gas-phase dissociative ionization e⁻ + Sn(NHMe)(NEtMe) → Sn(NHMe)⁺ + NEtMe + 2 e⁻ by PBE0-D3(BJ)//ωB97X-D3(BJ) (remark: not checked against measurements) -> thermochemical threshold energy at 0 K 9.00 eV
adsorbed Al(C2H5)3 on NiAl(110) (mixed Al/Ni termination, CH2CHCH2 precoverage 2.1 nm⁻²), supercell area of 0.94 nm² by rev-vdW-DF2 (remark: this method missed its lab check on clean surfaces) -> adsorption energy (negative if bound) -1.08 eV, change in adsorption energy from the clean surface (positive if weaker) 0.11 eV
the gas-phase dissociation Sn(GeH3)Cl3 → Sn(GeH3)Cl2 + Cl by B2GP-PLYP-D3(BJ)//ωB97X-D3(BJ) (remark: not checked against measurements) -> bond dissociation energy at 0 K 3.63 eV
N DB with three Ga back bonds near the Al2O3/(0001) Al0.25Ga0.75N interface, depth 1.2 Å in Al0.25Ga0.75N from interface 2, Al2O3/Al0.25Ga0.75N(000-1), N face, EF = E_VBM of Al0.25Ga0.75N, chemical potential set by molecular H2 by HISS (remark: one site in one model; not checked against measurements) -> formation energy from the H-passivated site (charge 0) 2.56 eV, formation energy from the H-passivated site (charge -1) 4.56 eV
H2 on acac-precovered Rh(111) (2.5 acac/nm²), 1.57 nm² cell, acac: acetylacetonate by optB88-vdW//rev-vdW-DF2 (remark: the same calculation in rev-vdW-DF2 missed its lab check on clean surfaces) -> adsorption energy (negative if bound) -0.29 eV
bare (100)-oriented Si0.5Ge0.5 surface reconstructed into a p(2×2) pattern of tilted dimers, reaction PH3 → PH2* + H*, cell footprint 1.22 nm², gas pressure set to 10 Pa by transition-state theory on r²SCAN+rVV10 (remark: this method missed its lab check on sticking probabilities; a lower path may exist; one random arrangement of the alloy) -> Arrhenius activation energy of the reaction from the adsorbed state (250 °C) 0.41 eV, log10 of the prefactor of the reaction from the adsorbed state in s⁻¹ (250 °C) 12.5, log10 of the rate constant of the reaction from the adsorbed state in s⁻¹ (250 °C) 8.6, log10 of the reverse rate constant in s⁻¹ (250 °C) 4.3, log10 of the forward rate per site in s⁻¹, ignoring the reverse reaction (250 °C) 4.6
polar orthorhombic (Pca21) ZrO2 with Y on 6.25% of the cation sites, compensating vacancies on 1.56% of the O sites and uncompensated vacancies on 3.12% of the O sites, stress-free, one quasi-random Zr30Y2O61 cell, single domain, axis 1 the long one and 3 along the polarization as counted from fluorite by r²SCAN+rVV10 (remark: not checked against measurements) -> elastic constant C44 80 GPa, elastic constant C55 78 GPa, elastic constant C66 107 GPa
pristine W(110), N atom (in C2H6N; bonded to 2 C, and to 2 W of the surface; one of 2 alike) of reacted Sn(NMe2)4 (split into C4H12N2Sn (on W) and 2 × C2H6N (on W)), surface coverage 0.88 nm⁻² by r²SCAN on r²SCAN+rVV10 geometries (remark: other products may be lower) -> Bader charge of N (ground state) -1.23 e, Bader charge of N (with the core hole, counting its charge) -1.20 e, adsorbate's gain of Bader electrons with the core hole (which overstates the charge transfer) 0.62
parallel bilayer of MoSe2 on WSe2 midway between AbA BcB and AbA CaC stacking, stacking written from the bottom layer up, anion sites capitalized, lattice mismatch fully accommodated by strain by RPA@PBEsol on r²SCAN+rVV10 geometries (remark: not checked against measurements; sensitive to the layer spacing, which this method didn't relax) -> energy relative to AbA BcB stacking 14.72 meV per unit cell
surface reaction Mo(CH2CHCHCH2)(ads) + O(ads) → Mo(CH2CHCCH2)(ads) + OH(ads) on Mo(110) by harmonic transition-state theory on rev-vdW-DF2 (remark: this method missed its lab check on barriers) -> log10 of the forward rate constant in s⁻¹ (200 °C, per site at unit coverages) -4.4, log10 of the forward rate constant in s⁻¹ (300 °C, per site at unit coverages) -1.2, log10 of the forward rate constant in s⁻¹ (400 °C, per site at unit coverages) 1.0
the aqueous cleavage of the Si-O bond of SiF3-OH by H3PO4, 3 further explicit waters, etchant at 1 mol/L, associative path by PBE0-D3(BJ)/SMD//B3LYP-D4 (remark: this method missed its lab check; the vibrations don't confirm a saddle) -> Gibbs energy of the first transition state relative to the separated reactants (Si-O forms, 25 °C) 28.1 kJ/mol
gas-phase reaction Al(dmap)Cl2 → Al(CH3N(CH2)CH3)Cl2 + CH3CHO, dmap: 1-dimethylamino-2-propoxide by ωB97M(2)//PBE0-D3(BJ) (remark: the same calculation in ωB97M-V missed its lab check on main-group barriers; the saddle lies below the separated products) -> activation enthalpy at 298 K (one step) 266.0 kJ/mol
the gas-phase ion-pair formation e⁻ + MoCp(CO) → Mo(CO)⁺ + Cp⁻ + e⁻ by r²SCAN-D4//ωB97X-D3(BJ) (remark: not checked against measurements; a ground state's spin is unsure) -> thermochemical threshold energy at 0 K 8.79 eV
a free-standing (112) film of 8 cation layers cut from tetragonal (P42/nmc) HfO2, indexed on a 3.6 × 3.6 × 5.2 Å cell, at -1.5% biaxial strain, bare by r²SCAN on r²SCAN+rVV10 geometries (remark: not checked against measurements; it may have no barrier to the lower form; only metastable) -> surface energy (mean of both faces, relative to the equally strained crystal) 1.74 J/m², energy relative to the bulk monoclinic (P21/c) phase without strain 646.2 meV per cation, magnitude of the difference between its faces' vacuum levels 0.00 eV
hydrogen interstitial (H_i) in a-In-Ga-Zn-O with In:Ga:Zn = 3:1:2, 168-atom cell, configuration 4, Fermi energy at the conduction band edge, ½H2 reference by DD-PBE0 (remark: a learned potential made the glass; not checked against measurements) -> formation energy at the most stable site (charge +1) -1.05 eV, formation energy at the most stable site (charge -1, counting only the hydride at -1) 0.54 eV
gaseous ZrF4(C2H4), name: (ethylene)tetrafluorozirconium by ωB97M-V//ωB97X-D3(BJ) -> C 2p share of the extra electron's orbital in the relaxed anion 68 %, Zr 4d share of the extra electron's orbital in the relaxed anion 18 %, F 2p share of the extra electron's orbital in the relaxed anion 5 %, root-mean-square radius of the extra electron's orbital in the relaxed anion 1.8 Å
α-alumina, interstitial Rh (Rh_i), overall spin moment 1 μB when the defect charge is +2, 2 μB when it is +1 by HISS -> mass-weighted displacement ΔQ between the charge states (+2/+1) 1.49 amu^½ Å, largest displacement of an atom between the charge states (+2/+1) 0.14 Å
the reaction cyclo[C(CH3)(O)CHCHCHCH]* → CH3C(O)CHCHCHCH* on Ir(211) by rev-vdW-DF2 (remark: this method missed its lab check) -> activation barrier from the adsorbed reactant 1.08 eV
layered hexagonal AlN doped with 33.3 cat% Sc, held flat, εxx = εyy = -2% referred to the wurtzite phase's (0001) plane, one SQS realization, Al32Sc16N48 by HSE06 on r²SCAN+rVV10 geometries (remark: this method missed its lab check) -> calculated band gap (counting any defect levels) 2.53 eV
Mo3Si (space group Pm-3n), F migration by the interstitial mechanism by r²SCAN+rVV10 + harmonic transition-state theory on rescaled r²SCAN geometries and vibrations (remark: not checked against measurements; most of the impurity would be trapped at vacancies, so a measured diffusivity would be lower) -> log10 of the diffusivity in m²/s (100 °C) -12.0, log10 of the diffusivity in m²/s (400 °C) -9.7, log10 of the diffusivity in m²/s (800 °C) -8.7, activation energy of diffusion (Arrhenius slope at 400 °C) 0.37 eV, log10 of the diffusion prefactor D0 in m²/s (400 °C) -7.0
the gas-phase ion-pair formation e⁻ + SiFCl3 → SiFCl2⁺ + Cl⁻ + e⁻ by r²SCAN-D4//ωB97X-D3(BJ) (remark: not checked against measurements) -> thermochemical threshold energy at 0 K 9.39 eV
Ga dangling bond (backed by three N) with added F near the interface of SiO2 on the polar faces of Al0.25Ga0.75N, in the Al0.25Ga0.75N layer, 0.6 Å from its metal-polar (0001) boundary with SiO2 (interface 1) by HISS (remark: one site in one model; shallow levels aren't counted; a lower structure may be missing; the passivant also bonds to other atoms) -> stable charge across the gap of Al0.25Ga0.75N 0.00 e
native oxide of molybdenum, modeled as amorphous MoO3 with 4.1 OH per nm², reaction Mo(NtBu)2(NMe2)2 → Mo(NtBu)2(NMe2)* + NMe2* (Mo(NtBu)2(NMe2)2 = bis(tert-butylimido)bis(dimethylamido)molybdenum), surface cell area 1.46 nm² by HSE06-D3(BJ)//r²SCAN+rVV10 (remark: not checked against measurements; one patch of a glass that a learned potential made) -> reaction energy (from the separated reactants to the adsorbed products) -1.86 eV
amorphous In-Ga oxide (In:Ga = 1:5), O atom (bonded to 3 Ga; 3.43 Å from the defect) at an O vacancy holding two H (charge 0; as two H on metals; the missing O was bonded to 1 In and 3 Ga; nearest metals Ga at 2.1 Å, Ga at 2.1 Å, In at 2.3 Å, Ga at 2.8 Å and In at 3.5 Å) by r²SCAN (remark: such values missed their lab check; a learned potential made the glass) -> quadrupole coupling C_Q of ¹⁷O 4.40 MHz, field-gradient asymmetry η 0.32